rVV10 gives a sheet of vanadium chloride VCl₃ (P-31m) (1-layer slab) a net magnetic moment μ of 0.50 μB per atom. DFT-HSE06 gives a neutral platinum vacancy defect in strontium lanthanum platinum phosphide SrLaPt₂P₂ (P-3m1) (24 atoms per supercell) a mean density of states in a window of roughly ±0.4 eV centred on EF of 0.206 states/eV per atom.